Simulation summary

Calculations on GaNbVO6 (P42nm) with r2SCAN+U yield an average QTAIM atomic volume of Ga of 6.9 Å3, an average QTAIM atomic volume of Nb of 8.8 Å3, an average QTAIM atomic volume of V of 6.9 Å3 and an average QTAIM atomic volume of O of 11.9 Å3.